Sb4SeTe5 (space group P1); PBE+D3(BJ) (remark: doubtful: it relaxed to a cell whose proportions differ from the given one's by over 8%); modulus of rigidity (Hill average) 25.20 GPa; E_VRH 62.41 GPa; isotropic Poisson ratio (VRH) 0.238; polycrystalline longitudinal elastic wave velocity v_l 3.349 km/s; shear sound speed (polycrystalline) 1.964 km/s; Debye temperature (elastic) 207.2 K